* MoSi₂ [I4/mmm, #139], 0.2 at.% excess Si: r2SCAN + transition-state theory with r2SCAN vibrations (remark: this method missed its lab check on diffusion in compounds; may not be converged with the cell's size; a lower path may exist) Arrhenius activation energy at 300 °C of the net-transport (not tracer) diffusivity of Si (along c) 4.87 eV, log10 of the net-transport (not tracer) diffusivity of Si in cm²/s at 100 °C (along c) -64.7, log10 of the net-transport (not tracer) diffusivity of Si in cm²/s at 300 °C (along c) -41.7, log10 of the net-transport (not tracer) diffusivity of Si in cm²/s at 400 °C (along c) -35.3, prefactor of the net-transport (not tracer) diffusivity of Si (along c) 10 cm²/s, activation volume of the net-transport (not tracer) diffusivity of Si (along c) 1.50 atomic volumes